Computed values

Calculations on MgZr2Au3 (P4/mmm, no. 123) with r²SCAN yield a nearest neighbours (Mg–Au) of 2.84 Å and a nearest neighbours (Zr–Au) of 2.97 Å.

With r2SCAN+rVV10, we obtain for MnPt2Se6 (C2/m, no. 12) a nearest neighbours (Mn–Se) of 2.49 Å and a nearest neighbours (Pt–Se) of 2.50 Å.

With r2SCAN+rVV10, we obtain for Au2SnTe3 (P-3m1, no. 164) a nearest neighbours (Au–Te) of 2.79 Å and a nearest neighbours (Au–Sn) of 2.91 Å.

Calculations on Pt3Au2In8 (Cmmm, no. 65) with r²SCAN yield a nearest neighbours (Pt–In) of 2.77 Å and a nearest neighbours (Au–In) of 2.78 Å.

With r²SCAN, we obtain for Ce3Al4Si6 (P-3m1, no. 164) a nearest neighbours (Si–Si) of 2.41 Å, a nearest neighbours (Al–Si) of 2.50 Å and a nearest neighbours (Ce–Si) of 3.05 Å.

With r²SCAN, we obtain for Th2CoNi (P21/m, no. 11) a nearest neighbours (Th–Co) of 2.75 Å and a nearest neighbours (Th–Ni) of 2.83 Å.

With r²SCAN, we obtain for Ca3Ni3Si2 (Pnma) a nearest neighbours (Ni–Si) of 2.25 Å, a nearest neighbours (Ca–Ni) of 2.79 Å and a nearest neighbours (Ca–Si) of 2.99 Å.

With r2SCAN+rVV10, we obtain for Na3Tm2BiSe6 (C2/m, no. 12) a nearest neighbours (Tm–Se) of 2.83 Å, a nearest neighbours (Bi–Se) of 2.92 Å and a nearest neighbours (Na–Se) of 2.94 Å.

Calculations on InGaHfF6 (C2, no. 5) with r²SCAN yield a nearest neighbours (Hf–F) of 1.97 Å, a nearest neighbours (Ga–F) of 2.23 Å and a nearest neighbours (In–F) of 2.63 Å.

Calculations on Ba2SrSiO (P4/mmm, no. 123) with r2SCAN+rVV10 yield a nearest neighbours (Sr–O) of 2.55 Å, a nearest neighbours (Ba–O) of 2.65 Å and a nearest neighbours (Ba–Si) of 3.68 Å.

Calculations on Ca6Zn2Sn (Immm) with r²SCAN yield a nearest neighbours (Zn–Zn) of 2.46 Å, a nearest neighbours (Ca–Zn) of 3.09 Å and a nearest neighbours (Ca–Sn) of 3.33 Å.

Calculations on Tl2CuCl3F (Cmmm, no. 65) with r²SCAN yield a nearest neighbours (Cu–F) of 1.94 Å, a nearest neighbours (Cu–Cl) of 2.31 Å and a nearest neighbours (Tl–Cl) of 3.05 Å.

With r2SCAN+U+rVV10, we obtain for Pb2VBr6 (R-3, no. 148) a nearest neighbours (V–Br) of 2.63 Å and a nearest neighbours (Pb–Br) of 3.03 Å.

With r²SCAN, we obtain for La2Rh4PdGe3 (P-4m2) a nearest neighbours (Rh–Ge) of 2.44 Å, a nearest neighbours (Rh–Pd) of 2.63 Å and a nearest neighbours (La–Rh) of 3.12 Å.

Calculations on Ca4RhIr (C2/c) with r²SCAN yield a nearest neighbours (Ca–Rh) of 2.86 Å and a nearest neighbours (Ca–Ir) of 2.88 Å.

Calculations on Cs2BaPb2S4 (C2/m, no. 12) with r2SCAN+rVV10 yield a nearest neighbours (Pb–S) of 2.60 Å, a nearest neighbours (Ba–S) of 3.12 Å and a nearest neighbours (Cs–S) of 3.52 Å.

Calculations on MnNi2Pt8 (C2/m, no. 12) with r²SCAN yield a nearest neighbours (Ni–Pt) of 2.64 Å and a nearest neighbours (Mn–Pt) of 2.70 Å.

Calculations on PaHI2 (P63/mmc, no. 194) with r2SCAN+rVV10 yield a nearest neighbours (Pa–H) of 2.30 Å and a nearest neighbours (Pa–I) of 3.21 Å.

Calculations on NaAgMnCl6 (C2) with r2SCAN+U+rVV10 yield a nearest neighbours (Mn–Cl) of 2.27 Å, a nearest neighbours (Ag–Cl) of 2.43 Å and a nearest neighbours (Na–Cl) of 2.75 Å.

Calculations on TlBrCl4 (C2/c, no. 15) with r2SCAN+rVV10 yield a nearest neighbours (Br–Cl) of 2.39 Å and a nearest neighbours (Tl–Cl) of 2.59 Å.

With r2SCAN+rVV10, we obtain for Cs2BeBr4 (P21/m, no. 11) a nearest neighbours (Be–Br) of 2.18 Å and a nearest neighbours (Cs–Br) of 3.50 Å.

Calculations on C11H16Cl2N2OPd (C2, no. 5) with r2SCAN+rVV10 yield a nearest neighbours (N–H) of 1.03 Å, a nearest neighbours (H–C) of 1.08 Å, a nearest neighbours (N–C) of 1.34 Å, a nearest neighbours (C–O) of 1.40 Å, a nearest neighbours (N–Pd) of 2.01 Å and a nearest neighbours (Pd–Cl) of 2.31 Å.

With r2SCAN+rVV10, we obtain for NaLa2InSe4 (P2/m, no. 10) a nearest neighbours (La–Se) of 3.00 Å, a nearest neighbours (Na–Se) of 3.18 Å and a nearest neighbours (In–Se) of 3.21 Å.

Calculations on CuNiMn4Se8 (F-43m, no. 216) with r²SCAN yield a nearest neighbours (Ni–Se) of 2.34 Å, a nearest neighbours (Cu–Se) of 2.37 Å and a nearest neighbours (Mn–Se) of 2.54 Å.

Calculations on CuAg2Zn6 (Cmmm, no. 65) with r²SCAN yield a nearest neighbours (Cu–Zn) of 2.46 Å and a nearest neighbours (Ag–Zn) of 2.74 Å.

With r2SCAN+rVV10, we obtain for Ba2ZnBiSb (P21/m, no. 11) a nearest neighbours (Zn–Sb) of 2.71 Å, a nearest neighbours (Zn–Bi) of 2.88 Å and a nearest neighbours (Ba–Zn) of 3.31 Å.

With r²SCAN, we obtain for Ta2Mo3 (P4/mmm, no. 123) a nearest neighbours (Mo–Mo) of 2.74 Å and a nearest neighbours (Ta–Mo) of 2.77 Å.

With r²SCAN, we obtain for TiNi12Zn3 (P4/mmm) a nearest neighbours (Ni–Zn) of 2.49 Å, a nearest neighbours (Ni–Ni) of 2.50 Å and a nearest neighbours (Ti–Ni) of 2.51 Å.

Calculations on C12H8F2N2O2 (P-1) with r2SCAN+rVV10 yield a nearest neighbours (C–C) of 1.38 Å.

Calculations on KLuTe2 (P63/mmc, no. 194) with r2SCAN+rVV10 yield a nearest neighbours (Lu–Te) of 3.04 Å and a nearest neighbours (K–Te) of 3.48 Å.

With r2SCAN+rVV10, we obtain for NaSbI4 (C2/m) a nearest neighbours (Sb–I) of 3.00 Å and a nearest neighbours (Na–I) of 3.11 Å.

Calculations on YbCmO4 (R-3m, no. 166) with r²SCAN yield a nearest neighbours (Cm–O) of 2.21 Å and a nearest neighbours (Yb–O) of 2.28 Å.